Calculated properties

With vdW-DF-cx, we obtain for rhombohedral PtNi3GeSi3 (space group R3, #146) an electronic density of states near the Fermi level (within about 0.4 eV) of 0.401 states/eV per atom.

Calculations on a neutral vacancy on the Sn sublattice (site 5 of 5) in monoclinic ordered Sn0.5Ge0.4Si0.1 (space group Cm, #8) (30-atom cell, chemical potentials of the pure elements) with HSE (remark: doubtful: it includes the strain energy of another functional's geometry) yield a formation enthalpy of 3.06 eV.

With r²SCAN, we obtain for a neutral vacancy on the Se sublattice (site 4 of 7) in monoclinic BaAl4Se7 (space group Pc, #7) (24-atom cell, chemical potentials of the pure elements) a formation enthalpy of 3.14 eV.

Calculations on monoclinic In2GaP2Sb (space group Cm, #8) with GGA-PBEsol yield a K0 of 60 GPa.

With GGA-PBEsol, we obtain for substitutional Cu on the Ir site in monoclinic Ir4Ni (space group C2/m, #12) (1 of 24 replaced) a ΔE_sub of 0.38 eV.

With r2SCAN+SOC, we obtain for orthorhombic Nb5Sn(100) surface (space group Cmmm, #65) (4.6 Å slab) (remark: doubtful: it includes the strain energy of another functional's geometry) a surface energy γ of 1.98 J m-2.

With r2SCAN+SOC, we obtain for a neutral C vacancy (site 2 of 3) in Hf5TiC6 (space group P-3m1) (36-atom cell) an electronic density of states near the Fermi level (within about 0.4 eV) of 0.148 states/eV per atom.

Calculations on neutral interstitial He in cubic Li9NS3 (space group Pm-3m, #221) (52-atom supercell) with HSE yield a calculated largest energy gap near the Fermi level of 3.483 eV and a calculated energy separation between the highest filled and lowest empty states of 3.483 eV.